Simulation summary

[r2SCAN] P on Si's site with added H near the SiO₂/Si(001) interface, model 3, at a depth of 0.3 Å in the Si from interface 1 (remark: one site in one model; one charge is only metastable; the passivant doesn't stay bonded at the defect; the same calculation in HSE06 missed its lab check): E(+2/+1) − E_V, with E_V of Si = -0.42 eV, E(+2/0) − E_V, with E_V of Si = -0.66 eV, E(+1/0) − E_V, with E_V of Si = -0.90 eV
[HISS] interstitial Si near the interface of HfO2/SiO2 on Si(001), 2.2 Å into the amorphous SiO2 from interface 2, the first interface of SiO2 with HfO2, bonded to 4 O at charge +2, bonded to 2 O at charge 0 (remark: one site in one model; includes a wider rearrangement of the stack; the defect moves or rebonds away from this site; not converged with the cell's size; its depth differs with its charge; the same calculation in HSE06 missed its lab check): E(+2/0) − E_V, with E_V of Si = 1.06 eV
[HISS] N vacancy near the Si₃N₄-on-Si(001) interface after H addition to the defect, in the amorphous Si₃N₄, 3.7 Å away from interface 1 (remark: one site in one model; one charge is only metastable; the same calculation in HSE06 missed its lab check): E(0/-1) − E_V, with E_V of Si = 2.84 eV
[HSE06] interstitial H near the interface of ZrO₂/SiO₂ on Si(001), 0.3 Å inside a-SiO₂, from interface 4, the lower Si(001)/a-SiO₂ interface, bonded to 1 O in the +1 charge state and to 1 Si in the -1 state (remark: one site in one model; one charge is only metastable; its depth differs with its charge; this method missed its lab check): E(0/-1) − E_V, with E_V of Si = -0.29 eV, distance of the (0/-1) trap level below E_C of Si = 1.42 eV, trap energy E_T − E_V for the 0/-1 transition, with respect to the a-ZrO₂ valence band = 3.01 eV, thermodynamic transition level (0/-1), energy below the conduction band minimum of amorphous ZrO₂ = 2.05 eV, trap energy E_T − E_V for the 0/-1 transition, with respect to the a-SiO₂ valence band = 3.48 eV, thermodynamic transition level (0/-1), energy below the conduction band minimum of amorphous SiO₂ = 3.99 eV
[r2SCAN] substitutional P_Si near the interface of HfO₂ with an Si(001) substrate, 0.4 Å below the upper HfO₂/Si(001) interface (interface 1), in the Si (remark: one site in one model; one charge is only metastable; the same calculation in HSE06 missed its lab check): E(0/-1) − E_V, with E_V of Si = -0.07 eV